Simulation summary

## Ca2Al2O5 [Ima2], Ta substituting for Ca, 1 in 8
r2SCAN meta-GGA results
energy of substitution: 6.4 eV

## Ca4Ag2InGa [R-3m], Hg at the Ga position (Hg_{Ga}), 1/4 substitution
optB88-vdW results
remark: doubtful: it includes the strain energy of another functional's geometry
energy of substitution: -0.4 eV